[HSEsol] Na2AuCoO4 (space group Amm2), neutral cobalt vacancy (V_Co), cell size N_atoms = 32 (remark: not the ground state; doubtful): theoretical widest gap near the Fermi level = 0.850 eV
[PBEsol] Sr3Fe3Si2NbO14 (space group P321), substitutional indium impurity at the silicon site (In_Si), 1 out of 6 (remark: not the ground state): net spin moment of the cell = 44 μB, largest spin moment on one atom = 3.657 μB
[r²SCAN] SrSnP2O8 (space group P-3), neutral copper interstitial defect (Cu_i), cell size N_atoms = 36: largest shift of a host atom = 0.162 Å
[r²SCAN] Nb3WO6 (space group P1), neutral H interstitial, 30-atom cell (remark: doubtful: the cells may differ in a second way, such as a distortion that only some of them made, so their differences needn't come from the stated change): largest shift of a host atom = 0.428 Å